4H-SiC (P63mc), Mg on Si's site next to N on C's site, 4H polytype, charge +1, spin 1, on the hexagonal site of C and the quasi-cubic site of Si, about Cs symmetry, nucleus: C with 3 Si at 1.85 to 1.86 Å and 1 Mg at 2.14 Å, 3.4 Å from the atom with the most spin by PBEsol on HSE06 geometries → carbon-13 contact hyperfine coupling 10.3 MHz, b(¹³C) (where A∥ = a + 2b) 11.1 MHz, atomic spin population (Voronoi partitioning) 0.250 electrons
diamond (carbon), S_C-Si_C pair, charge -1, spin 1/2, about Cs symmetry, nucleus: C with 4 C at 1.51 to 1.55 Å, 5.3 Å from the atom with the most spin, mean of 2 alike by PBEsol on HSE06 geometries → carbon-13 contact hyperfine coupling 21.6 MHz, b(¹³C) (where A∥ = a + 2b) 0.90 MHz, atomic spin population (Voronoi partitioning) 0.011 electrons